Q: What does r²SCAN+rVV10 give for the reaction Si-H + H2S → Si-SH + H2 of one molecule with one Si-H bond in silicon (amorphous, hydrogenated, 10 at.% H, cell formula H₁₂Si₁₀₈) (at one 1.5 Å bond picked for a low product, with the attacked Si bonded to 1 H and 3 Si, and the leaving H to 1 Si, with the molecule beside it, before it reacts) (remark: a learned potential made the glass; other bonds change too)?
A: The Si(attacked)–H(leaving) distance is 1.51 angstrom, the d(Si–S) between the attacked atom and the S from the molecule is 4.18 angstrom, the r(S_mol···H_transferred) is 1.36 angstrom and the H···H separation (leaving atom to transferred atom) is 2.09 angstrom.